{"compound": "tetragonal Li2PbIn", "space_group": "P4/mmm", "system": "neutral V_Pb, 32-atom simulation cell", "method": "DFT (PBE)", "density of electronic states g(E) within roughly 0.4 eV on either side of the Fermi level [states/eV per atom]": 0.344}
{"compound": "TaWS4", "space_group": "P-6m2", "system": "Cl substituting for S (next to 3 Ta), 1 in 16", "method": "optB86b-vdW", "density of electronic states g(E) within roughly 0.4 eV on either side of the Fermi level [states/eV per atom]": 0.249}
{"compound": "orthorhombic MgHfB4", "space_group": "Pmmm", "system": "Li_Mg, 1/4 substitution", "method": "DFT (PBE)", "density of electronic states g(E) within roughly 0.4 eV on either side of the Fermi level [states/eV per atom]": 0.225}
{"compound": "CuGaS2", "space_group": "Cm", "system": "P substituting for S (next to 3 Cu and 1 Ga), under -1% of biaxial strain in the (10-10) plane, 1 in 16", "method": "DFT (PBE)", "density of electronic states g(E) within roughly 0.4 eV on either side of the Fermi level [states/eV per atom]": 0.191}